Simulation summary

According to OFR2, monoclinic Zr2BiAsSe2 (Cm) (remark: doubtful: it includes the strain energy of another functional's geometry) has an enthalpy of mixing ΔH_mix from the Immm end members ZrAsSe and ZrBiSe of -15.99 meV/atom.